According to LDA, a CuInP2S6-type monolayer of CuGaP2Se6 in its polar form (the polar form is taken with its dipole pointing up, doped by two symmetric gates, carriers at 300 K, atoms held fixed) (remark: not checked against measurements; rough if the carriers fill a light pocket) has an E<sub>F</sub> relative to the VBM (p<sub>s</sub> = 10×10¹³ cm⁻²) of -132 meV, an E<sub>F</sub> relative to the VBM (p<sub>s</sub> = 3×10¹³ cm⁻²) of -53 meV, an E<sub>F</sub> relative to the VBM (p<sub>s</sub> = 1×10¹³ cm⁻²) of -5 meV, a Fermi-level offset E<sub>F</sub> − E<sub>c</sub> at an n-type sheet carrier concentration of 1×10¹³ cm⁻² of 151 meV and a Fermi-level offset E<sub>F</sub> − E<sub>c</sub> at an n-type sheet carrier concentration of 3×10¹³ cm⁻² of 347 meV.